Simulation summary

## SnTeS4, neutral Te vacancy in a sheet, 36-atom supercell
HISS+SOC results
calculated widest gap near the Fermi level: 0.967 eV
calculated gap between filled and empty levels: 0.324 eV

## cinnabar-type HgSe
DD-RSH-CAM results
calculated widest gap near the Fermi level: 1.489 eV
calculated gap between filled and empty levels: 1.489 eV
observed: HgSe (F-43m): band gap = 0.0 eV (zero-gap material)